## LaYCo2Ge4 in Amm2
r2SCAN results
d ln μ/d ln V of the magnetic moment μ: 3.69
inverse volume compressibility: 102 GPa

## LaMn4S8 in R-3m
r2SCAN results
d ln μ/d ln V of the magnetic moment μ: 0.45
inverse volume compressibility: 47.1 GPa

## L12 Fe3Ni
r2SCAN results
d ln μ/d ln V of the magnetic moment μ: 0.52
inverse volume compressibility: 176 GPa

## Bi2Co2O7 in Fd-3m
r2SCAN+U results
d ln μ/d ln V of the magnetic moment μ: 0.60
inverse volume compressibility: 200 GPa